First-principles data

HSEsol run on green phase BaGd2CuO5 finished: static permittivity = 18.9; vs observed: static permittivity 16 (at 11.05 GHz)
MS2 run on Co2 Fe1 Si1 in Fm-3m finished: volume = 10.9 Å³/atom
r²SCANh run on Li3Al2 in R-3m finished: energy of formation = -0.20 eV/atom
PBE run on hcp Zn finished: lattice constant a = 2.650 Å, lattice constant c = 5.005 Å; vs observed: a = 2.664, c = 4.949 Å (hcp (Mg type), 298 K)